Computed values

- S substituting for Cu at the (211) twin boundary in θ-CuAl2, 1.36 solute atoms per nm²: RPBE (remark: not checked against measurements; may include another fault beside the boundary) E_seg (best site, relative to the matching site in bulk CuAl₂, negative if bound) -0.69 eV